Q: What does DFT (PBEsol) give for the (100) surface of Co2ZrSi2 (I4/mmm) (5.6 Å film)?
A: The surface formation energy is 2.86 J/m².

Q: What does DFT (PBE) give for C substituting for N (site 3 of 4) in YScGa4N6 (Cm) (8.33% C) (remark: doubtful)?
A: The M_tot per cell is 0.997 Bohr magnetons.

Q: What does DFT (PBEsol) give for the (10-11) face of Sn4As3 (R-3m) (d_slab = 7.0 Å)?
A: The DOS near E_F (about ±0.2 eV) is 0.305 states/eV per atom.

Task: estimate the DFT (PBE) result for Ga substituting for Al in RuAl2 (P4/mmm) (1 in 16).
Answer: DOS near E_F (about ±0.4 eV) 0.369 states/eV per atom